First-principles data

| compound | symmetry | system | theory | result |
|---|---|---|---|---|
| SrH2PbO2BrCl | Cm | +3% uniaxial strain along [100] | MS0 | strain energy 1.236 meV/atom; σ (uniaxial, tension positive) 0.839 GPa |
| Hf4RhIn | P4/mmm | biaxial ε_∥ = +1.2%, (001) plane | PET-OMAD-S (machine-learned potential) | strain energy 1.635 meV/atom; average of the two in-plane principal stresses (tension taken as positive) 1.137 GPa |